formula, functional, remark, result
formation of adsorbed cyclopentadiene and H* from cyclo[CH₂CH₂CHCHCH]* on Rh(111), harmonic transition-state theory on rev-vdW-DF2, this method missed its lab check on barriers; the saddle is mainly another motion than the bond's breaking, "log10 of the forward rate constant in s⁻¹ (200 °C) 9.2; log10 of the forward rate constant in s⁻¹ (300 °C) 9.8; log10 of the forward rate constant in s⁻¹ (400 °C) 10.2; log10 of the backward rate constant in s⁻¹ (300 °C, per site at unit coverages) 5.7"
the reaction CH3C(CH2)OH* → CH3C(CH)OH* + H* on Mo(110), harmonic transition-state theory on RPBE//rev-vdW-DF2, -, "log10 of the forward rate constant in s⁻¹ (200 °C) 9.9; log10 of the forward rate constant in s⁻¹ (300 °C) 10.6; log10 of the forward rate constant in s⁻¹ (400 °C) 11.0; log10 of the backward rate constant in s⁻¹ (300 °C, per site at unit coverages) 4.7; log10 of the reaction probability per collision from the gas (300 °C) -1.5"
CH* → C* + H* on Ru(101̄5), harmonic transition-state theory on r2SCAN+rVV10//rev-vdW-DF2, the same calculation in rev-vdW-DF2 missed its lab check on barriers, "log10 of the forward rate constant in s⁻¹ (200 °C) 5.0; log10 of the forward rate constant in s⁻¹ (300 °C) 6.5; log10 of the forward rate constant in s⁻¹ (400 °C) 7.5; log10 of the backward rate constant in s⁻¹ (300 °C, per site at unit coverages) 4.9"
surface reaction NHN_ads → NH_ads + N_ads on single-crystal Ir(111), harmonic transition-state theory on optB88-vdW//rev-vdW-DF2, the same calculation in rev-vdW-DF2 missed its lab check on barriers, "log10 of the forward rate constant in s⁻¹ (200 °C) 0.3; log10 of the forward rate constant in s⁻¹ (300 °C) 2.6; log10 of the forward rate constant in s⁻¹ (400 °C) 4.1; log10 of the backward rate constant in s⁻¹ (300 °C, per site at unit coverages) -7.5"